Compound & Space group & Method & Result \\
\hline
tetragonal Ba1 Ca1 Mo2 O8 & I-4 & HSE06 & V/N 15.0 Å3/atom \\
triclinic Mn1 O5 V3 & P-1 & r2SCAN+U & theoretical density 4.90 g/cm³ \\
Rb2PdBr4 & Cmce & r2SCAN+rVV10 & E$_f$ -1.33 eV/atom \\
monoclinic Ag4 La4 O9 & Cm & r2SCAN & V/N 17.9 Å3/atom \\